Calculated properties

a single Cu adatom on Cu(100) with Sb in a quarter of its top layer by r²SCAN+rVV10 (remark: not checked against measurements; the adatom is metastable, as it's lower once it enters or rearranges the surface; the added element's arrangement is assumed) => lowest hopping diffusion barrier 0.414 eV, energy barrier for the exchange mechanism with a surface atom 0.187 eV